First-principles data

a-GaZnO (Ga:Zn = 1:2), Zn atom (bonded to 4 O; 3.45 Å from the defect) at interstitial H (charge +1; as a hydroxyl; nearest metals Zn at 2.3 Å, Zn at 2.5 Å, Ga at 2.6 Å, Zn at 2.8 Å and Zn at 2.9 Å) | r2SCAN (remark: not checked against measurements; a learned potential made the glass; without the cell's charged background, about 0.2 eV higher per unit of positive charge; with the core hole its sign may differ) | initial-state chemical shift of the Zn 1s binding energy from its mean in the defect-free film: 0.19 eV | Zn 1s BE shift (initial state only, same atom, defective minus pristine): 0.10 eV
a-GaZnO (Ga:Zn = 1:1), Zn atom (neighbours O at 1.97, 2.03, 2.04, 2.12 and 2.48 Å; nearest metal Ga at 2.87 Å), pristine, quenched model 7 | r2SCAN (remark: not checked against measurements; a learned potential made the glass) | initial-state chemical shift of the Zn 1s binding energy from its mean in the defect-free film: 0.24 eV
a-InZnO (In:Zn = 1:2), Zn atom (bonded to 4 O; 2.99 Å from the defect) at an O vacancy holding two H (charge +2; as one H on metal and a hydroxyl; the missing O was bonded to 2 In and 2 Zn; nearest metals In at 2.1 Å, Zn at 2.1 Å, Zn at 2.4 Å, In at 2.8 Å and Zn at 3.0 Å) | r2SCAN (remark: not checked against measurements; a learned potential made the glass; without the cell's charged background, about 0.2 eV higher per unit of positive charge; with the core hole its sign may differ) | initial-state chemical shift of the Zn 1s binding energy from its mean in the defect-free film: 0.23 eV | Zn 1s BE shift (initial state only, same atom, defective minus pristine): -0.10 eV
amorphous In-Zn oxide (In:Zn = 1:5), Zn atom (bonded to 4 O; 3.96 Å from the defect) at interstitial H (charge +1; as a hydroxyl; nearest metals Zn at 2.3 Å, Zn at 2.4 Å, Zn at 2.5 Å, Zn at 2.5 Å and Zn at 2.8 Å) | r2SCAN (remark: not checked against measurements; a learned potential made the glass; without the cell's charged background, about 0.2 eV higher per unit of positive charge; with the core hole its sign may differ) | initial-state chemical shift of the Zn 1s binding energy from its mean in the defect-free film: -0.24 eV | Zn 1s BE shift (initial state only, same atom, defective minus pristine): 0.01 eV